{"compound": "TaCoCuAl", "space_group": "P4mm", "system": "(110) surface, 9.9 Å film", "method": "r²SCAN", "density of states within about 0.2 eV of the Fermi energy [states/eV per atom]": 0.608}
{"compound": "NbNi8", "space_group": "#139", "system": "(100) slab, 7.5 Å slab", "method": "GGA-PBEsol", "density of states within about 0.2 eV of the Fermi energy [states/eV per atom]": 1.512, "degree of spin polarisation around E_F [%]": -54.28, "largest single-site spin moment (m_max) [μB]": 0.618}
{"compound": "TaMoO4", "space_group": "#65", "system": "(100) slab, 6.9 Å slab", "method": "HISS", "remark": "doubtful: the k-mesh, or the interpolation on it, may be too coarse", "density of states within about 0.2 eV of the Fermi energy [states/eV per atom]": 0.156}
{"compound": "Y3Si", "space_group": "#62", "system": "(010) slab, 9.0 Å slab", "method": "r²SCAN", "density of states within about 0.2 eV of the Fermi energy [states/eV per atom]": 1.089}